Simulation summary

r2SCAN+rVV10 shifted to the HSE06 gap gives Ag$_2$Ge$_3$Br$_8$ (C2/m, no. 12) a refractive index in the long-wavelength limit of 2.42, a high-frequency dielectric constant of 5.85, a real refractive index (589 nm) of 2.60, a Δn (long-wavelength limit) of 0.039, a birefringence at 589 nm of 0.058 and a reciprocal dispersive power of 9.6.
r2SCAN+rVV10 shifted to the HSE06 gap gives Li2SrUTe4 (P2/m) a refractive index in the long-wavelength limit of 2.60, a high-frequency dielectric constant of 6.78, a real refractive index (589 nm) of 2.99, a Δn (long-wavelength limit) of 0.168, a birefringence at 589 nm of 0.287 and an energy at which direct absorption first reaches 1 per micrometre of 2.01 eV.